First-principles data

compound  space group  system  method  result
Nb2TaVC4  R-3m  -  DFT-PBEsol  bulk modulus K 324 GPa
Sc3Ru2Zn  P4/mmm  -  PET-OMat-S (machine-learned potential)  E_f -0.53 eV/atom
HfMoSi  Fmmm, No. 69  -  DFT-HSE06  theoretical VBM–CBM gap 0.00 eV
AgCsF5  C2/m, No. 12  on the lattice of FrAgF5  DFT-r2SCAN  mean nearest-neighbor separation 2.131 Å; ⟨dNN⟩ (Cs site, 14-fold coordination) 3.336 Å